Computed values

Within ωB97X-D3(BJ), gaseous GeMeCl2 (name: dichloro(methyl)germanium) is found to have a Ge–C distance of 1.957 Å, a central atom–ligand distance d(Ge–Cl) of 2.156 Å, a C–Ge–Cl angle of 108 degrees and a Cl–Ge–Cl interatomic angle of 107 degrees. Within ωB97X-D3(BJ), gaseous Ge(CH2Ph)Cl3⁻ (doublet, anion of: (benzyl)trichlorogermane) is found to have a central atom–ligand distance d(Ge–C) of 1.989 Å, a min. Ge-Cl distance (centre to ligand) of 2.228 Å, a longest Ge–Cl distance from the central atom to a ligand of 2.379 Å, a min ∠C-Ge-Cl of 97 degrees, a widest angle at germanium between Ge–C and Ge–Cl bonds of 100 degrees and a Cl-Ge-Cl bond angle (min.) of 100 degrees. Within ωB97X-D3(BJ), gaseous GeMe3(NHtBu) (name: (tert-butylamino)trimethylgermane) is found to have a central atom–ligand distance d(Ge–C) of 1.950 Å, a Ge–N distance of 1.847 Å, a C-Ge-C bond angle (min.) of 109 degrees, a largest C–Ge–C bond angle of 110 degrees, a min ∠C-Ge-N of 104 degrees and a widest angle at germanium between Ge–C and Ge–N bonds of 115 degrees. Within ωB97X-D3(BJ), gaseous GeMeF3⁺ (doublet, cation of: trifluoro(methyl)germane) is found to have a Ge–C distance of 2.224 Å, a central atom–ligand distance d(Ge–F) of 1.674 Å, a C–Ge–F angle of 101 degrees and a F–Ge–F interatomic angle of 116 degrees. Within PBE0-D3(BJ), gaseous Ge(iBu)4 is found to have an interatomic distance between the central germanium atom and the carbon atom of the ligand of 1.970 Å, an IAO partial charge of the central Ge atom of 0.91 e and a net Bader charge on the Ge center of 1.54 e. gaseous GeMeBr2⁻ (singlet, anion of: dibromo(methyl)germanium) was studied in ωB97X-D3(BJ), where its Ge–C distance equals 2.010 Å, its central atom–ligand distance d(Ge–Br) equals 2.481 Å, its Br–Ge–Br interatomic angle equals 99 degrees, its min ∠Br-Ge-C equals 93 degrees and its widest angle at germanium between Ge–Br and Ge–C bonds equals 94 degrees. Within PBE0-D3(BJ), gaseous GeMe(NMe2)3 is found to have an interatomic distance between the central germanium atom and the carbon atom of the ligand of 1.941 Å, an interatomic distance between the central germanium atom and the nitrogen atom of the ligand of 1.837 Å, an IAO partial charge of the central Ge atom of 1.24 e and a net Bader charge on the Ge center of 2.05 e. Within ωB97X-D3(BJ), gaseous GeMe3(NSi2H6) (name: (disilylamino)trimethylgermane) is found to have a central atom–ligand distance d(Ge–C) of 1.947 Å, a Ge–N distance of 1.865 Å, a C–Ge–C interatomic angle of 111 degrees, a min ∠C-Ge-N of 107 degrees and a widest angle at germanium between Ge–C and Ge–N bonds of 108 degrees.